Computed values

- reaction AlCl3* → AlCl2* + Cl* on Al-terminated θ-CuAl2(001) precovered with 3.8 (Cp) per nm², 1.83 nm² cell: r2SCAN+rVV10//rev-vdW-DF2 (remark: the same calculation in rev-vdW-DF2 missed its lab check on clean surfaces' barriers; the surface itself rearranges; the layer rearranges into a higher form than its reference, and a lower one may exist; the search may have missed a lower arrangement of the layer; any barrier to entering the layer is left out; only an estimate, as no saddle converged) energy of the transition state relative to the gas-phase reactant 0.09 eV
- breakup of surface-bound IrCl(CO)₃ into adsorbed IrCl(CO)₂ and CO fragments on the (111) face of iridium already carrying 3.9 C₂H₅ per square nanometer, 1.03 nm² cell: r2SCAN+rVV10//rev-vdW-DF2 (remark: the same calculation in rev-vdW-DF2 missed its lab check on clean surfaces' barriers; the layer rearranges into a higher form than its reference, and a lower one may exist) energy of the transition state relative to the gas-phase reactant -3.04 eV, energy of the transition state less that on the clean surface, both relative to the gas 0.89 eV